Calculated properties

At the PBEsol+D3(BJ) level, Cs$_{2}$IBr$_{3}$F$_{2}$ [I4mm] (remark: doubtful: it includes the strain energy of another functional's geometry) shows a mixing enthalpy with respect to P4/mmm CsI$_{2}$F and P4/mmm CsBr$_{2}$F of -17.31 meV atom⁻¹.
According to EV93, an atomically thin sheet of TiP$_{2}$S$_{6}$ [R3] (1 layer thick) has an average electron effective mass of 4.77 m0.
According to EAM (force field), Ta5W6Mo [Immm] has a bulk modulus B of 250 GPa.
When Li2ZrO3 (C2/c) is measured, the formation enthalpy is -1760.2 kJ/mol, or -3.0405 eV/atom (298.15 K). According to LDA, monoclinic Li2ZrO3 [C2/c] (remark: doubtful: it includes the strain energy of another functional's geometry) has a heat of formation of -3.05 eV/atom.
At the r2SCAN level, a (11$\bar{2}$0) slab of BaSrPtGe [R3m] (11.0 Å slab) shows a WF of 2.74 eV.
According to PBEsol, a (010) slab of La$_{2}$AgCu [Pmn2$_{1}$] (22.4 Å slab) has a WF of 2.57 eV.
According to PBEsol, CsAlSe$_{2}$ [C2/c] has an aggregate shear-wave velocity V$_{S}$ of 1.370 km/s and a Debye temperature from elastic constants of 141.5 K.
According to r2SCAN+D3(BJ)-ATM, RhPt$_{4}$ [R$\bar{3}$m] has a D(E) averaged from about 0.4 eV below to about 0.4 eV above E$_{F}$ of 1.488 states/eV per atom.